1. TaCs2Br2Cl2I2 (Fmmm, No. 69): DFT (PBEsol) formation energy -1.45 eV/atom
2. Al5GaN4P2 (P3m1, No. 156), neutral P_N defect (site 2 of 4), 36-atom cell, from the pure elements: PET-OMat-S (machine-learned potential) formation energy 1.92 eV
3. Mo6WNb (P4/mmm, No. 123): r2SCAN+SOC density of states within about 0.4 eV of the Fermi level 0.473 states/eV per atom
4. delafossite copper indium oxide (R-3m, No. 166), Li_In defect, 1 in 7: r2SCAN meta-GGA lattice constant a 3.265 Å, lattice constant c 17.43 Å, mean distance from the doped site to its 6 nearest neighbours 2.205 Å, change in volume per atom -2.516 %